{"compound": "monoclinic Tl3MoF6", "space_group": "#12", "method": "r2SCAN+U", "ρ [g/cm^3]": 7.14, "energy relative to the most stable decomposition products [meV/atom]": -5}